First-principles data

Compound; Space group; System; Method; Remark; Result
KCuF6; R-3; -; HSE06; -; "Voigt–Reuss–Hill shear modulus 5.42 GPa; Young's modulus E in the Hill approximation 14.28 GPa; elastic constant C11 18.71 GPa; elastic constant C12 7.48 GPa; elastic constant C13 8.11 GPa; elastic constant C33 37.85 GPa"
LiAgAl2Sn2Se8; Imm2; ε = +1.5% along [001], all other strain components zero; HSE12s; -; calculated energy gap 0.81 eV
Zn2Sn2SiO8; C2/m; -; r2SCAN; -; average electron effective mass 0.30 m0
NbNi2; Fd-3m; -; LDA; -; mean atomic volume 12.2 A^3/atom
GaBAs2; P-4m2; -; PBEsol; -; "Voigt–Reuss–Hill shear modulus 67.06 GPa; Young's modulus E in the Hill approximation 163.5 GPa; elastic constant C11 193.9 GPa; elastic constant C12 29.32 GPa; elastic constant C13 61.86 GPa"
SrLa4Mg; P4/mmm; -; HISS; -; D(E) averaged from about 0.2 eV below to about 0.2 eV above EF 1.123 states/eV per atom
ordered HgSe0.25S0.75; Cmmm; -; r2SCAN; doubtful; formation energy per atom -0.05 eV per atom
TaRu3; I4/mmm; lattice fixed to that of TaAl3; PBEsol; -; Debye temperature derived from elastic moduli 372.9 K
KCu2PSe4; I222; -; SevenNet-l3i5 (machine-learned potential); without LO-TO splitting; highest-frequency Γ mode without LO–TO splitting 362 cm^-1
BeTe; F-43m; +2.4% uniaxial strain along [110]; LDA; -; average electron effective mass 0.35 m0
BaPdSiGe2; I4mm; -; PBEsol; -; formation energy per atom -0.62 eV per atom
CoGeOS; P4/nmm; -; LDA; doubtful: it includes the strain energy of another functional's geometry; formation energy per atom -0.69 eV per atom